Q: What does r2SCAN give for Si3Ge (P-4m2) with C on 0.521% of the Si sites (1.9×10²⁰ cm⁻³) (ordered alloy, periodic array of neutral dopants, site beside 4 Si, at the undoped r2SCAN lattice, site symmetry -42m) (remark: not checked against measurements; another form is close in energy, and other methods may prefer it)?
A: The dopant lattice expansion coefficient β = (Δa/a)/N is -8.46 Å3 and the computed bandgap shift caused solely by the dopants' lattice strain is -0.011 eV.